{"formula": "intergranular diffusion of Al along the Σ9 (221)[1-10] symmetric tilt boundary in fcc Cu", "xc": "DFT (PBEsol)", "remark": "the same calculation in r2SCAN missed its lab check", "segregation energy relative to the most stable site in bulk Cu (negative = favourable) [eV]": -0.05}